PBE gives V16Y4B3C (space group P-6m2, No. 187) a net moment of 0.00 μB per atom. PBE gives AlCo2O4 spinel a shear modulus (Hill average) of 74.98 GPa, a Young's modulus (Hill average) of 199.3 GPa, an elastic constant C11 of 278.1 GPa, an elastic constant C12 of 152.1 GPa, an elastic constant C44 of 84.19 GPa and a largest spin moment on one atom of 2.745 μB. GW (G0W0@PBE) gives zinc-blende GaP (space group F-43m) a calculated band gap of 2.21 eV. When it is measured, the band gap is 2.26 eV (approximate). r²SCAN+D3(BJ) gives BiSbSeTe2 (space group R3m) an energy of formation of -0.27 eV per atom. PBE0@PBE predicts that cesium lead chloride (space group Pnma, No. 62) (lattice fixed to that of CsPbBr3) has a calculated smallest direct gap of 5.284 eV. PET-OMAD-S (machine-learned potential) predicts that α-ditungsten carbide (space group P-3m1, No. 164) has an elastic Debye temperature of 374.9 K. As measured, W2C (phase not stated) has a Debye temperature of 330 K. PBE predicts that fluorite ceria (uniaxially strained by -1% along [110]) has an energy relative to the unstrained cell of 0.723 meV/atom and a uniaxial stress, positive in tension of -1.615 GPa. GFN1-xTB (tight binding) predicts that HgCuAgI4 (space group P222, No. 16) (+0.8% (100) biaxial strain) has a volume of 36.6 Å³ per atom.